RPBE//r²SCAN+rVV10 predicts that F-exchanged β-Si<sub>3</sub>N<sub>4</sub>(0001) (initially 6.0 OH and 6.0 NH per nm², 0.7 OH per nm² replaced by F) (1.50 nm² cell) (remark: the starting surface has a lower form) has a vacuum-level shift ΔE<sub>vac</sub> from the unmodified surface, with the slab-interior potential as reference of -0.04 eV. RPBE//r²SCAN+rVV10 gives initially bare amorphous HfO2, after replacing 2.5 O per nm² by 2 Cl each (1.20 nm² cell) (remark: a rebuilt layer, which a real surface needn't reach; one patch of a glass that a learned potential made) a vacuum-level shift ΔE<sub>vac</sub> from the unmodified surface, with the slab-interior potential as reference of 0.83 eV. RPBE//r²SCAN+rVV10 predicts that AlN(10-10), with one OH on each top Al and one H on each top N, after replacing 1.1 OH per nm² by F (0.93 nm² cell) (remark: the starting surface has a lower form) has a vacuum-level shift ΔE<sub>vac</sub> from the unmodified surface, with the slab-interior potential as reference of 0.23 eV. r²SCAN+rVV10 gives monolayer MoS2, after replacing 11.5 S per nm² by O (1.40 nm² cell) a vacuum-level shift ΔE<sub>vac</sub> from the unmodified surface, with the slab-interior potential as reference of 1.48 eV. RPBE//r²SCAN+rVV10 gives 4H-SiC(0001), with one H on each top Si atom, after replacing 1.0 H per nm² by F (0.98 nm² cell) (remark: on the hexagonally stacked one of this polytype's two terraces; r2SCAN+rVV10 missed its lab check on level shifts) a vacuum-level shift ΔE<sub>vac</sub> from the unmodified surface, with the slab-interior potential as reference of 0.18 eV. HSE06//r²SCAN+rVV10 gives initially bare Si0.5Ge0.5(100), with buckled dimers (p(2×2)), after adsorbing 4.9 HF per nm² (1.23 nm² cell) (remark: a rebuilt layer, which a real surface needn't reach; one random arrangement of the alloy; r2SCAN+rVV10 missed its lab check on level shifts) a vacuum-level shift ΔE<sub>vac</sub> from the unmodified surface, with the slab-interior potential as reference of 0.51 eV. RPBE//r²SCAN+rVV10 predicts that Si(100)-p(2×2) + 5.1 F/nm², adsorbed on the bare buckled-dimer surface (1.18 nm² cell) (remark: r2SCAN+rVV10 missed its lab check on level shifts) has a vacuum-level shift ΔE<sub>vac</sub> from the unmodified surface, with the slab-interior potential as reference of 0.89 eV. rev-vdW-DF2//r²SCAN+rVV10 gives hydroxylated bixbyite In<sub>2</sub>O<sub>3</sub>(111), with 3.4 bridging OH per nm², after replacing 0.6 OH per nm² by F (1.78 nm² cell) a vacuum-level shift ΔE<sub>vac</sub> from the unmodified surface, with the slab-interior potential as reference of 0.25 eV. RPBE//r²SCAN+rVV10 predicts that the initially bare amorphous Al<sub>2</sub>O<sub>3</sub> surface at an adsorbed HF coverage of 0.9 nm⁻² (1.11 nm² cell) (remark: a rebuilt layer, which a real surface needn't reach; one patch of a glass that a learned potential made) has a vacuum-level shift ΔE<sub>vac</sub> from the unmodified surface, with the slab-interior potential as reference of 0.24 eV. rev-vdW-DF2//r²SCAN+rVV10 predicts that Ge(100)-p(2×2) + 6.3 N/nm², adsorbed on the bare buckled-dimer surface (1.28 nm² cell) (remark: a rebuilt layer, which a real surface needn't reach; r2SCAN+rVV10 missed its lab check on level shifts) has a vacuum-level shift ΔE<sub>vac</sub> from the unmodified surface, with the slab-interior potential as reference of -0.04 eV. HSE06//r²SCAN+rVV10 predicts that GaN(0001), with OH on three in four of the top Ga atoms and H2O on the rest, after adsorbing 3.8 HCl per nm² (1.05 nm² cell) (remark: a rebuilt layer, which a real surface needn't reach; the polar slab has an unscreened field; the starting surface has a lower form) has a vacuum-level shift ΔE<sub>vac</sub> from the unmodified surface, with the slab-interior potential as reference of 1.60 eV. r²SCAN+rVV10 predicts that rearranged fluorinated wurtzite-type ZnO(10-10) with surface F, after 2-for-1 replacement of oxygen by fluorine (0.7 O replaced per nm²) (1.34 nm² cell) (remark: a rebuilt layer, which a real surface needn't reach) has a vacuum-level shift ΔE<sub>vac</sub> from the unmodified surface, with the slab-interior potential as reference of -0.17 eV. r²SCAN+rVV10 predicts that initially bare monoclinic ZrO2(-111), after replacing 6.8 O per nm² by 2 F each (1.33 nm² cell) has a vacuum-level shift ΔE<sub>vac</sub> from the unmodified surface, with the slab-interior potential as reference of 2.20 eV. r²SCAN+rVV10 gives α-cristobalite SiO2(101) with 4.9 F per nm², after replacing 1.8 O per nm² by 2 F each (1.63 nm² cell) a vacuum-level shift ΔE<sub>vac</sub> from the unmodified surface, with the slab-interior potential as reference of 0.07 eV. HSE06//r²SCAN+rVV10 predicts that hydroxylated rutile SnO2(110), with 4.7 terminal OH and 4.7 bridging OH per nm², after replacing 7.0 OH per nm² by F (1.29 nm² cell) (remark: sensitive to the slab's thickness) has a vacuum-level shift ΔE<sub>vac</sub> from the unmodified surface, with the slab-interior potential as reference of 1.82 eV. RPBE//r²SCAN+rVV10 predicts that hydroxylated anatase TiO2(001), with 4.7 terminal OH per nm², after replacing 3.1 OH per nm² by F (1.28 nm² cell) (remark: a rebuilt layer, which a real surface needn't reach) has a vacuum-level shift ΔE<sub>vac</sub> from the unmodified surface, with the slab-interior potential as reference of 0.64 eV.